r2SCAN meta-GGA predicts that wurtzite AlN with substitutional Ca on 12.5% of cations, charge-compensated by N vacancies on 4.17% of the N sublattice (zero pressure, one Al42Ca6N46 SQS) (remark: the same calculation in r2SCAN+rVV10 missed its lab check) has a k_t² of 8.9 %.

DFT (PBEsol) predicts that gadolinium-doped wurtzite AlN (33.3% of cation sites) ((0001) film, -3% biaxial strain, one Al32Gd16N48 SQS) (remark: the same calculation in r2SCAN+rVV10 missed its lab check) has a k_t² of 3.6 %.

r2SCAN meta-GGA gives gallium-doped wurtzite Al0.67Sc0.33N (16.7% of cation sites) ((0001) film, +3% biaxial strain, one Al24Sc16Ga8N48 SQS) (remark: the same calculation in r2SCAN+rVV10 missed its lab check) a k_t² of 32.3 %.

HSE06 hybrid DFT predicts that wurtzite AlN with Ca on 16.7% of the cation sites and Sn on 16.7% of the cation sites (stress-free, one quasi-random Al32Ca8Sn8N48 cell) (remark: the same calculation in r2SCAN+rVV10 missed its lab check) has a k_t² of 6.6 %.

DFT-LDA predicts that lanthanum-doped wurtzite GaN (8.33% of cation sites) ((0001) film, +1% biaxial strain, one Ga44La4N48 SQS) (remark: not checked against measurements) has a k_t² of 3.2 %.

DFT-LDA predicts that lutetium-doped wurtzite GaN (33.3% of cation sites) ((0001) film, +1% biaxial strain, one Ga32Lu16N48 SQS) (remark: not checked against measurements) has a k_t² of 14.8 %.

DFT-LDA predicts that boron-doped wurtzite GaN (8.33% of cation sites) ((0001) film, 0% biaxial strain, one Ga44B4N48 SQS) (remark: not checked against measurements) has a k_t² of 1.1 %.

DFT-LDA gives gallium-doped wurtzite Al0.75Sc0.25N (8.33% of cation sites) ((0001) film, 0% biaxial strain, one Al32Sc12Ga4N48 SQS) (remark: the same calculation in r2SCAN+rVV10 missed its lab check) a k_t² of 17.1 %.

r2SCAN+rVV10 predicts that hafnium-doped wurtzite Al0.67Sc0.33N (6.25% of the cation sites) with 2.08% compensating cation vacancies (zero pressure, one Al28Sc16Hf3N48 SQS) (remark: this method missed its lab check) has a k_t² of 23.3 %.

DFT (PBEsol) gives wurtzite Zn0.67Mg0.33O with substitutional Na on 4.17% of cations, charge-compensated by O vacancies on 2.08% of the O sublattice (zero pressure, one Zn30Mg16Na2O47 SQS) (remark: not checked against measurements) a k_t² of 13.9 %.

r2SCAN meta-GGA gives zirconium-doped wurtzite Zn0.67Mg0.33O (2.08% of the cation sites) with 2.08% compensating cation vacancies (zero pressure, one Zn30Mg16ZrO48 SQS) (remark: not checked against measurements) a k_t² of 19.5 %.

HSE06 hybrid DFT gives magnesium-doped wurtzite BeO (25% of cation sites) (zero pressure, one Be36Mg12O48 SQS) (remark: not checked against measurements) a k_t² of 5.5 %.